First-principles data

crystal	symmetry	case	method	result
TiMoSe4	C2/m, no. 12	-	rVV10	density of electronic states g(E) within roughly 0.4 eV on either side of the Fermi level 0.656 states/eV per atom
Pt9AuCu2	P4/mmm, no. 123	-	DFT-HSE06	density of electronic states g(E) within roughly 0.4 eV on either side of the Fermi level 0.602 states/eV per atom
Ti2Fe3Ge2	R3m, no. 160	-	r2SCAN+rVV10	density of electronic states g(E) within roughly 0.4 eV on either side of the Fermi level 0.565 states/eV per atom; spin polarization around the Fermi energy -45.22 %; largest on-site spin moment 1.582 μ_B
MgLu3Rh3Zn2	Amm2, no. 38	-	DFT-PBEsol	density of electronic states g(E) within roughly 0.4 eV on either side of the Fermi level 0.503 states/eV per atom
AgCuNiSn	Ama2, no. 40	-	r2SCAN-L	density of electronic states g(E) within roughly 0.4 eV on either side of the Fermi level 0.429 states/eV per atom
CrIr3Ru2	Amm2, no. 38	-	DFT (LDA)	density of electronic states g(E) within roughly 0.4 eV on either side of the Fermi level 0.802 states/eV per atom
Y7Co2Te2	Imm2, no. 44	sulfur substitutional on tellurium (STe) (8-fold site), 1 of 6 replaced	DFT-HSE06	density of electronic states g(E) within roughly 0.4 eV on either side of the Fermi level 0.619 states/eV per atom
Ba2IrAgC	P4/mmm, no. 123	neutral iridium vacancy (VIr), 30-site supercell	SOGGA	density of electronic states g(E) within roughly 0.4 eV on either side of the Fermi level 0.520 states/eV per atom